Task: estimate the PBEsol ΔSCF on r2SCAN+rVV10 geometries result for a C atom (bonded to H, O and 2 C) of intact adsorbed AlMe2(OiPr) on clean m-HfO2(001) (adsorbed at a surface density of 0.95 × 10¹⁴ per cm²) (remark: its lab check passed, but had no case like this; the surface is metastable, as it has a lower form; at best metastable, as a reacted form is lower; a bond of the surface opens).
Answer: binding energy Eb of the carbon 1s level with respect to the vacuum level of the surface without adsorbates (calibrated to one measured line) 292.11 eV

Q: What does GGA-PBEsol give for copper diffusion along the (20-21)[1-210] symmetric tilt grain boundary in hexagonal close-packed ruthenium (remark: the same calculation in r2SCAN missed its lab check)?
A: The Ea along [1-210], with any defect formation energy included is 3.28 eV, the Ea along [10-1-4], with any defect formation energy included is 4.67 eV, the activation energy difference relative to bulk diffusion, along the easiest direction is -1.74 eV and the difference between grain-boundary and bulk activation energies plus segregation energy (lowest-barrier direction) is -2.29 eV.

Q: What does r2SCAN+rVV10 give for Si2H6 on bare beta-Si3N4(0001) (coverage 0.67 per nm², reacted: split into SiH2 (on N and Si), H (on Si) and SiH3 (on N and Si), 1 Si-H and 1 Si-Si bonds opened) (remark: not checked against measurements; the surface is metastable, as it has a lower form; other products may be lower)?
A: The reactive adsorption energy from the gas (negative if exothermic) is -6.78 eV.

Task: estimate the LAK on r2SCAN geometries result for an In atom (bonded to 6 O; 2.74 Å from the defect) at interstitial H (charge +1; as a hydroxyl; nearest metals Zn at 2.3 Å, Zn at 2.4 Å, In at 2.5 Å, In at 2.7 Å and Zn at 2.9 Å) in a-In-Zn-O (cation ratio In:Zn = 1:5) (remark: such values missed their lab check, which had only other elements; a learned potential made the glass).
Answer: ¹¹⁵In quadrupolar coupling constant C_Q -234 MHz

Task: estimate the TASK result for interstitial O near the interface of monoclinic HfO2(001) on amorphous SiO2 (0.3 Å into the monoclinic HfO2 from interface 2, bonded to 2 Si at charge +2, bonded to 2 Si at charge -2) (remark: one site in one model; the defect moves or rebonds away from this site; the same calculation in HSE06 missed its lab check).
Answer: effective correlation energy U_eff at charge state -1 -0.60 eV

Q: What does r2SCAN ΔSCF on r2SCAN+rVV10 geometries give for a Xe atom (no bond to the surface) of reacted XeF2 (split into Xe (with no bond to the surface), F (on Ga) and F (on As)) on bare In0.5Ga0.5As(110) (coverage 0.69 per nm²) (remark: its lab check passed, but had no case like this; the alloy is an ordered stand-in; other products may be lower)?
A: The binding energy Eb of the xenon 3d5/2 level with respect to the vacuum level of the surface without adsorbates (calibrated to one measured line) is 675.17 eV.

Q: What does RPBE//rev-vdW-DF2 give for the reaction Rh(cod)(Cp)* → Rh(cod)* + (Cp)* on Rh(211) precovered with 11.2 H per nm² (1.78 nm² cell, cod: 1,5-cyclooctadiene) (remark: the barrier may be too high, as the path starts above the reactants' lowest state)?
A: The apparent activation barrier, referenced to the gas-phase reactant is 1.78 eV and the ΔΔE_TS (covered − clean, each vs. gas phase) is 1.50 eV.

Task: estimate the r2SCAN-D4//ωB97X-D3(BJ) result for gaseous BMe2(CH2SiMe3) (name: dimethyl(trimethylsilylmethyl)borane).
Answer: IE_ad 8.59 eV

Task: estimate the rev-vdW-DF2 result for the reaction AlCpCl* → AlCl* + (Cp)* on Al/Cu-terminated η2-CuAl(001) (axes b < c < a).
Answer: Al-C separation at the saddle point for the dissociating bond 2.58 Å, transition-state imaginary-mode wavenumber with immobile slab atoms, sign dropped 33 cm^-1, net Bader charge on the adsorbate in the activated complex -0.82 e and change in forward activation energy on including zero-point energy -0.05 eV

Task: estimate the harmonic transition-state theory on optB88-vdW//rev-vdW-DF2 result for the reaction Ta(NH2)Cp(CO)2* → TaCp(NH)(CO)2* + H* on N-terminated ε-TaN(10-11) (remark: the same calculation in rev-vdW-DF2 missed its lab check on barriers).
Answer: log10 k_fwd (s⁻¹) at 200 °C 9.1, log10 k_fwd (s⁻¹) at 300 °C 9.7, log10 k_fwd (s⁻¹) at 400 °C 10.1 and lg(k_rev/s⁻¹) at 300 °C, site-normalised, unit coverages -0.8

Task: estimate the r²SCAN result for Na impurity at the Σ5 (310)[001] symmetric tilt grain boundary in face-centered cubic Cu (Γ = 1/0.81 atoms/nm²) (remark: this method missed its lab check).
Answer: segregation energy at the preferred site with respect to the substitutional position in bulk Cu (negative = exothermic) -1.32 eV

Task: estimate the TASK result for H_i near the Si3N4/GaN interfaces (polar faces of GaN) (2.7 Å inside the amorphous Si3N4 from interface 1, where it meets the Ga face (0001) of GaN, charge +2 geometry bonded to 1 N, charge -1 geometry bonded to 1 Si) (remark: one site in one model; shallow levels aren't counted; the defect moves or rebonds away from this site; its depth differs with its charge).
Answer: stable charge state at the VBM of GaN 1 e and stable charge state at the CBM of GaN -1 e

Q: What does r2SCAN+rVV10//rev-vdW-DF2 give for the reaction CH3C(CH)NH2* → CH3C(C)NH2* + H* on Pt(111) (remark: the same calculation in rev-vdW-DF2 missed its lab check)?
A: The activation barrier relative to the adsorbed reactant is 0.48 eV.

Q: What does PBEsol + Kubo-Greenwood give for randomly distributed In_Ru substitutional defects in ruthenium aluminide (Pm-3m) (mean over directions with stationary atoms, defect-to-lattice-site ratio 11.8:100, or 24% of the ruthenium positions)?
A: The residual (zero-temperature) resistivity is 112 μΩ·cm and the specific residual resistivity of the defects ρ0/c is 9.5 μΩ cm per % of sites.

Q: What does r2SCAN+rVV10 give for a zero-bias MIM junction of FE ZrO2(001) (Pca2_1) with Mo(110) on both sides (8 cation planes thick, bcc Mo strained to fit the film, abrupt single-domain model, polarization counted from cubic fluorite, with 1/2 O added for each outermost cation at its top interface, polarized toward the top interface) (remark: not checked against measurements)?
A: The out-of-plane polarization at the film center normalized to the bulk value is 98 %.

Q: What does r2SCAN+rVV10 give for WCl5 adsorbed at the hydroxylated (111) facet of bixbyite-structured Y2O3 bearing 3.1 bridging OH groups per nm² (molecular adsorption, coverage 0.52 nm⁻²) (remark: at best metastable, as a reacted form is lower in r2SCAN+rVV10; a bond of the surface opens)?
A: The E_def(surface) is 2.41 eV, the adsorbate distortion energy is 1.88 eV, the interaction energy of the deformed adsorbate and surface is -8.42 eV, the Ec^nl contribution to E_ads is -0.55 eV, the adsorption-induced change in zero-point energy is 0.03 eV and the highest harmonic vibrational frequency of the adsorbate is 370 cm^-1.